First-principles data

outward N diffusion at the mixed Si/Ti-terminated (131) surface of C54-TiSi2, axes a < b < c, the most weakly bound atom of an adsorbed layer of 5.4 N atoms/nm² (4 per cell), with the others left on the surface, from its most stable site up to 2.15 Å deep to that on the surface
functional: RPBE on rescaled rev-vdW-DF2 geometries
remark: not checked against measurements; metastable, as a structure with a displaced host atom lies lower; a lower route may have been missed; not the effective barrier, as the route passes a lower minimum that would trap the atom
energy of the saddle point relative to the starting site, without zero-point energy: 0.04 eV

a-SiO2 with OH coverage of 4.1 nm⁻², Cl atom (in Cl2Mo; bonded to Mo; Cl-Mo 2.27 Å) of the adsorbed product of the step O-H* + (O)2MoCl3* → (O)3MoCl2* + HCl (earlier: MoCl5 binds at O-H and loses Cl as HCl, then the grafted group loses Cl as HCl to another O-H), coverage 0.69 per nm²
functional: r2SCAN ΔSCF on r2SCAN+rVV10 geometries
remark: not checked against measurements; one small patch, and a learned potential made the glass; the surface is metastable, as it has a lower form; the product may have lower forms
Cl 2p3/2 XPS chemical shift referenced to the Cl atom bonded to H in the free HCl molecule: -2.61 eV
Cl 2p3/2 CLS in the initial-state approximation, relative to Cl bonded to H in isolated HCl molecules: -0.11 eV
final-state term of ΔBE(Cl 2p3/2) vs. gas-phase HCl (reference Cl bonded to H): -2.50 eV

a-InGaZnO (In:Ga:Zn = 3:2:1), Ga atom (bonded to 5 O; 3.06 Å from the defect) at interstitial H (charge -1; as H on metal; nearest metals In at 1.8 Å, Ga at 2.5 Å, Zn at 2.7 Å, In at 3.0 Å and Ga at 3.1 Å)
functional: r2SCAN
remark: not checked against measurements; a learned potential made the glass; usually not the lowest form at this charge; without the cell's charged background, about 0.2 eV higher per unit of positive charge; with the core hole its sign may differ
initial-state Ga 1s core-level shift (CLS) from the mean Ga binding energy in the defect-free film: -0.19 eV
ΔE_B(Ga 1s, initial state) with respect to the same site in the defect-free cell: -0.22 eV

hydroxylated monoclinic ZrO2(001), with 7.5 bridging OH per nm², after replacing 5.6 OH per nm² by F, removal of one surface atom as ZrF4(g), 1.07 nm² cell
functional: HSE06//r2SCAN+rVV10
remark: not checked against measurements; an upper bound
E_rem, lowest value among the sites found, any ligands sourced from the surface: 4.44 eV

clean β-Ga2O3(010), ordered monolayer of the sulfonic acid C18H38O3S (R-SO3H → RSO3* + H*, R = octadecyl, H* on a surface anion), 4.37 molecules per nm², 3 per cell
functional: rev-vdW-DF2
count of tail torsion angles in the gauche state: 0 per cell
average number of bonds between adsorbate and surface, N_b: 1.33 per molecule
mean bonding distance between oxygen in the molecule and gallium in the surface: 1.97 Å

ordered Hf0.5Zr0.5O2 (No. 7), C–Mg complex (CO–MgHf), polar orthorhombic phase, Hf and Zr in alternate (001) planes, charge -1, spin 1/2, on the O site with 2 Hf and 1 Zr at a mean 2.11 Å, about C1 symmetry, nucleus: C with 1 O at 1.40 Å, 1 Hf at 2.21 Å, 2 Zr at 2.31 to 2.54 Å and 1 Mg at 2.33 Å, part of the defect and with the most spin
functional: HSE06
carbon-13 contact hyperfine coupling: 48.9 MHz
axial component b of the carbon-13 hyperfine tensor (A∥ = a + 2b): 58.3 MHz
net spin within the atom's Voronoi cell: 0.614 electrons
s-orbital spin population in the atom's PAW sphere: 0.018 electrons
N_p↑ − N_p↓ in the atom's PAW sphere: 0.314 electrons

a-InGaZnO (In:Ga:Zn = 2:1:3), Zn atom (bonded to 4 O; 3.57 Å from the defect) at an O vacancy (charge 0; the missing O was bonded to 2 In and 2 Zn; nearest metals Zn at 1.4 Å, In at 1.8 Å, Zn at 1.9 Å, In at 2.5 Å and In at 3.5 Å)
functional: LAK on r2SCAN geometries
remark: such values missed their lab check; a learned potential made the glass
QCC C_Q for Zn-67: -18.8 MHz

a-InGaZnO (In:Ga:Zn = 3:1:1), Ga atom (with a share of the trapped electrons; neighbours O at 1.86, 1.93 and 1.93 Å; nearest metal Ga at 2.45 Å; 2.62 Å from the defect) at interstitial H (charge -1; as a hydroxyl; nearest metals Zn at 2.5 Å, In at 2.6 Å, In at 2.6 Å, Ga at 2.6 Å and In at 2.9 Å)
functional: HSE06 on r2SCAN geometries
remark: such values missed their lab check; a learned potential made the glass; metals trap two of the electrons, and in HSE06 such forms are almost never as stable as charge +1; includes a lasting rearrangement of the glass
nuclear quadrupole coupling constant C_Q of ⁷¹Ga: -35.6 MHz
quadrupolar asymmetry parameter η_Q: 0.33

gas-phase dissociation MgCp2(NH3) → MgCp(NH3) + Cp
functional: PBE0-D3(BJ)//ωB97X-D3(BJ)
remark: not checked against measurements
energy required to break the bond at T = 0 K: 3.25 eV

CH2OH on EtCp-precovered Rh(111) (1.9 EtCp/nm²), 1.57 nm² cell
functional: optB88-vdW//rev-vdW-DF2
remark: the same calculation in rev-vdW-DF2 missed its lab check on clean surfaces; the clean surface's cell may differ in width
adsorption energy relative to that on the clean surface (positive = destabilized): 0.09 eV

hydroxylated monoclinic HfO2(-111), with 2.3 terminal OH and 2.3 bridging OH per nm², reaction O-H* + Ta(NMe2)5 → O-Ta(NMe2)4* + HNMe2 (first ligand exchange), 1.31 nm² cell
functional: ωB97M-V//r2SCAN+rVV10
remark: r2SCAN+rVV10 missed its lab check on barriers; a barrierless path may exist; the path ends above the lowest product, and the step's own rise may be far lower
overall energy barrier including desorption (largest rise from any state to a later one): 0.92 eV

Hf0.5Zr0.5O2/SiO2 on a (001)-oriented silicon substrate, O atom (bonded to 1 Si at 1.65 Å, 1 Hf at 2.14 Å and 1 Zr at 2.25 Å; 2.8 Å from the defect's centre; 0.8 Å into the amorphous SiO2 from the SiO2/Hf0.5Zr0.5O2 interface nearest the channel's lower face) at an O vacancy (charge 0; 0.1 Å into the amorphous SiO2 from the SiO2/Hf0.5Zr0.5O2 interface nearest the channel's lower face) in a stack
functional: HSE06 ΔSCF
remark: atoms' shifts narrowly missed their lab check; one small model of the interface
O 1s BE shift vs. the mean BE inside defect-free a-SiO2 on the channel's top surface: -0.56 eV